{"formula": "substitutional Al on Ge site 4, coordinated by 1 Ti, 3 Ge and 1 Si, in atomic layer 2 of the Si0.5Ge0.5/amorphous Ti0.33(Si,Ge)0.67 interface (sample 4)", "xc": "PET-MAD (a learned potential, unrelaxed)", "segregation energy from the bulk [eV]": -0.562}
{"formula": "selenium impurity replacing germanium at site 12, surrounded by 4 Ti and 2 Ge, inside the amorphous Ti0.50(Si,Ge)0.50 film contacting Si0.5Ge0.5 (wide sample 7)", "xc": "HSE06 + SOC", "segregation energy from the bulk [eV]": -2.39, "shift of the electron barrier [eV]": -0.0831}
{"formula": "Ge-site S impurity in the a-Ti0.62(Si,Ge)0.38 contact layer on Si0.5Ge0.5 (sample 4, site 6, coordination shell: 7 Ti, 2 Si)", "xc": "HSE06 + SOC", "segregation energy from the bulk [eV]": -2.95, "shift of the electron barrier [eV]": -0.0282}
{"formula": "boron impurity replacing the silicon atom at site 1 (surrounded by 4 Si) in atomic layer 3 of sample 3 of an amorphous Ti0.62(Si,Ge)0.38 contact to Si0.5Ge0.5", "xc": "PET-MAD (a learned potential, unrelaxed)", "segregation energy from the bulk [eV]": 0.199}
{"formula": "As-doped a-Ti0.33Si0.67/Si contact (sample 1, dopant on Si site 1 in plane 3, with 4 Si neighbors)", "xc": "r2SCAN (VASP, relaxed, k points: 4)", "segregation energy from the bulk [eV]": -0.662, "shift of the electron barrier [eV]": -0.462, "volume added by the dopant [Å³]": 0.822}
{"formula": "Ga for Si in plane 1 (site 1, with 2 Ge and 2 Si as neighbours) at a contact of amorphous Ti0.50(Si,Ge)0.50 on Si0.5Ge0.5, sample 11", "xc": "HSE06 + SOC", "segregation energy from the bulk [eV]": -0.665, "shift of the electron barrier [eV]": 0.630}
{"formula": "substitutional S on Ge site 4 (2 Ti and 3 Ge neighbors) in layer 1 of the a-Ti0.50Ge0.50/Ge interface (sample 3)", "xc": "HSE06 + SOC", "segregation energy from the bulk [eV]": -2.20, "shift of the electron barrier [eV]": -0.318}
{"formula": "Sb dopant occupying Si site 1 in layer 2 of an amorphous Ti0.50(Si,Ge)0.50 contact to Si0.5Ge0.5 (3 Ge and 1 Si nearest neighbors, sample 11)", "xc": "r2SCAN (VASP, relaxed, k points: 4, spin orbit: False)", "segregation energy from the bulk [eV]": -0.772, "shift of the electron barrier [eV]": -0.750, "volume added by the dopant [Å³]": 7.25}
{"formula": "Se-doped a-Ni0.50Si0.50/Si contact (sample 3, dopant on Si site 1 in plane 1, with 4 Si neighbors)", "xc": "r2SCAN (VASP, unrelaxed)", "segregation energy from the bulk [eV]": -1.40, "shift of the electron barrier [eV]": -0.789}
{"formula": "P dopant occupying Si site 1 in layer 2 of an amorphous Ti0.33(Si,Ge)0.67 contact to Si0.5Ge0.5 (1 Ge and 3 Si nearest neighbors, sample 4)", "xc": "PET-MAD (a learned potential, unrelaxed)", "segregation energy from the bulk [eV]": 0.000104}
{"formula": "S-for-Si substitution in layer 1 of wide a-Ti0.50Si0.50/Si interface sample 4 (site 6, NN: 4 Ti + 3 Si)", "xc": "r2SCAN (VASP, relaxed)", "segregation energy from the bulk [eV]": -2.46, "shift of the electron barrier [eV]": 0.196, "volume added by the dopant [Å³]": 3.07}
{"formula": "phosphorus incorporated in the film on the silicon site surrounded by 6 titanium and 1 silicon atoms (site 13) in sample 8 of silicon contacted with amorphous Ti0.50Si0.50", "xc": "PET-MAD (a learned potential, unrelaxed)", "segregation energy from the bulk [eV]": -0.808}
{"formula": "B-doped a-Ti0.50Si0.50/Si contact (sample 1, dopant on Si site 1 in plane 5, with 4 Si neighbors)", "xc": "r2SCAN (VASP, relaxed)", "segregation energy from the bulk [eV]": -0.539, "shift of the electron barrier [eV]": 0.849, "volume added by the dopant [Å³]": -12.1}
{"formula": "substitutional Se on Si site 3 (4 Ti and 2 Si neighbors) in layer 1 of the a-Ti0.50Si0.50/Si interface (sample 14)", "xc": "PET-MAD (a learned potential, unrelaxed)", "segregation energy from the bulk [eV]": -1.45}
{"formula": "In-doped a-Ti0.33Si0.67/Si contact (sample 4, dopant on Si site 2 in plane 2, with 4 Si neighbors)", "xc": "r2SCAN (our DFT code, unrelaxed)", "segregation energy from the bulk [eV]": -0.445, "shift of the electron barrier [eV]": 0.511}
{"formula": "In for Ge in plane 2 (site 3, with 2 Ge and 2 Si as neighbours) at a contact of amorphous Ti0.50(Si,Ge)0.50 on Si0.5Ge0.5, sample 5", "xc": "r2SCAN (our DFT code, unrelaxed, spin orbit: False)", "segregation energy from the bulk [eV]": -0.654, "shift of the electron barrier [eV]": 0.495}